Calculated properties

ωB97X-D3(BJ) predicts that the gas-phase protolysis TaH3Cp2 + CH3SH → TaH2(CH3S)Cp2 + H2 has a Ta-S distance (new bond in the first product) of 2.48 Å, a Ta-S Mayer bond order (new bond in the first product) of 1.06, a Hirshfeld charge on the Ta in the first product of 0.33 e, a H-H distance (new bond in the second product) of 0.76 Å and a H-H Mayer bond order (new bond in the second product) of 1.00. ωB97X-D3(BJ) gives the reaction of TaCl₅ with CH₃SH to form Ta(CH₃S)Cl₄ and HCl in the gas phase a Ta-S distance (new bond in the first product) of 2.34 Å, a Ta-S Mayer bond order (new bond in the first product) of 1.32, a Hirshfeld charge on the Ta in the first product of 0.55 e, a H-Cl distance (new bond in the second product) of 1.28 Å and a H-Cl Mayer bond order (new bond in the second product) of 0.99.